DFT results

Formula	Symmetry	System	Theory	Remark	Result
rhombohedral HfZrVSe6	R3	-	MS-B86bl	-	electron spin polarization in an energy window around EF 70.80 %; maximum atom-resolved spin moment 1.518 Bohr magnetons
monoclinic V5S8	C2/m	indium at the vanadium position (In_V) (site 3 of 3), 1 out of 10	optB88-vdW	-	electron spin polarization in an energy window around EF 56.65 %; net spin magnetic moment per cell 15.2 Bohr magnetons; maximum atom-resolved spin moment 1.986 Bohr magnetons
tetragonal Ba2Fe2OSe2F2	I4/mmm	-	GGA-PBEsol	doubtful	electron spin polarization in an energy window around EF -55.32 %
rhombohedral RhPt2Zn(10-10) surface	R-3m	7.9-Å-thick slab	r2SCAN+D3(BJ)	doubtful	electron spin polarization in an energy window around EF -8.58 %
hexagonal LaCoNi	P-6m2	neutral nitrogen in an interstitial position (N_i), 24 atoms per supercell	r2SCAN meta-GGA	-	electron spin polarization in an energy window around EF -43.28 %; net spin magnetic moment per cell 12.29 Bohr magnetons; maximum atom-resolved spin moment 1.760 Bohr magnetons
orthorhombic MnRh6Al5(010) surface	Cmmm	6.3-Å-thick slab	GGA-PBEsol	doubtful	electron spin polarization in an energy window around EF 2.96 %
tetragonal CaMnFeSi2(100) surface	I-4m2	7.7-Å-thick slab	BLYP	doubtful	electron spin polarization in an energy window around EF -8.24 %
rhombohedral Mo2Mn3Fe	R-3m	-	r2SCAN meta-GGA	doubtful	electron spin polarization in an energy window around EF -21.71 %; maximum atom-resolved spin moment 2.555 Bohr magnetons